Calculated properties

r2SCAN predicts that GeNa2Rh2Se6 (space group C2/m) has a Rh 4d PDOS per atom integrated over occupied states of 7.9, an occupied Rh 4d band centre relative to the VBM of -2.16 eV, a Ge 4s PDOS per atom integrated over occupied states of 1.4, an occupied Ge 4s band centre relative to the VBM of -8.38 eV, a Ge 4p PDOS per atom integrated over occupied states of 2.2 and a Se 4p PDOS per atom integrated over occupied states of 4.5. r2SCAN gives AgAu3Sr4 (space group Pmm2) an imaginary part of the interband dielectric function at 3 eV of 5.6 and an imaginary part of the interband dielectric function at 5 eV of 4.2. r²SCAN+rVV10 gives Al2P4Sr3 (space group Pnnm) a bandgap pressure coefficient αP of -15.0 meV/GPa, a computed band gap volume deformation potential of 0.76 eV, a computed aV (lowest direct gap) of 0.74 eV and a bulk modulus (K) of 50.5 GPa. r2SCAN predicts that Ca2Co12P7 (space group P-6) has an average Bader charge of Ca of 1.33 e, an average Bader charge of Co of 0.15 e and an average Bader charge of P of -0.64 e. r²SCAN+rVV10 gives CuC10O2N2H8S2 (space group P-1) an energy above the ground-state hull of 350 meV per atom, an atomization energy per atom of 4.89 eV/atom and a volumetric mass density of 1.99 g/cc. r2SCAN gives hexagonal B2Re a mean Re Bader volume of 13.2 Å^3 and a mean B Bader volume of 7.0 Å^3. r2SCAN gives Y2NiAu3Al4 (space group P-4m2) a reflectance at a wavelength of 450 nm of 46 %, a reflectance at a wavelength of 550 nm of 46 %, a reflectance at a wavelength of 633 nm of 57 % and a reflectance at a wavelength of 650 nm of 59 %. r²SCAN+rVV10 gives NiSe6V2 (space group C2/m) a CIE L* of 70, a CIELAB a* of 1, a b* of -1 and a CIELAB chroma C* of 2. r2SCAN predicts that Ba2O5Re (space group Pnma) has a bandgap pressure coefficient αP of -16.2 meV/GPa, a computed band gap volume deformation potential of 1.39 eV, a computed aV (lowest direct gap) of 1.39 eV, a volume dependence of the magnetic moment, ∂ln m/∂ln V of 0.57 and a bulk modulus (K) of 86.0 GPa. r²SCAN+rVV10 predicts that Ca2Sc2Bi2P (space group I4/mmm) has a reflectance at a wavelength of 450 nm of 45 %, a reflectance at a wavelength of 550 nm of 37 %, a reflectance at a wavelength of 633 nm of 39 % and a reflectance at a wavelength of 650 nm of 40 %. r²SCAN+rVV10 gives PbMgSn2Cl8 (space group P2/m) an effective mass of holes in a direction inclined at 19° to [101] of 0.47 m_0, an effective mass of holes in a direction inclined at 21° to [10−1] of 2.5 m_0 and a hole mass along the b-axis of 2.8 m_0. r2SCAN gives Ba2Zn2As2O (space group C2/m) a hole mass along the b-axis of 0.26 m_0, a hole effective mass at 8 degrees from the direction perpendicular to the ab plane of 1.2 m_0 and a hole mass 8° off the a-axis of 2.2 m_0. r2SCAN predicts that CaIr2Ti (space group P4/mmm) has a CIE L* of 75, a CIELAB a* of 0.00, a b* of -6 and a CIELAB chroma C* of 6. r2SCAN gives Mo2Nb3Ru (space group P4/mmm) a mean Nb Bader volume of 14.4 Å^3, a mean Mo Bader volume of 17.9 Å^3 and a mean Ru Bader volume of 19.3 Å^3. r2SCAN predicts that Fe2InPd8 (space group C2/m) has an elastic tensor component C44 of 73.3 GPa, an elastic tensor component C55 of 37.3 GPa, an elastic tensor component C66 of 77.4 GPa, an elastic tensor component C15 of -16.7 GPa, an elastic tensor component C25 of 6.1 GPa and an elastic tensor component C35 of 14.9 GPa. r²SCAN+U shifted to the HSE06 gap gives CaMnAl4SiO3(PO4)3(OH)5 (space group C2/m) a static refractive index n(0) of 1.65, a high-frequency relative permittivity of 2.71, a 589 nm refractive index of 1.66, a long-wavelength birefringence of 0.017, a refractive-index anisotropy at 589 nm of 0.017 and a νd of 83.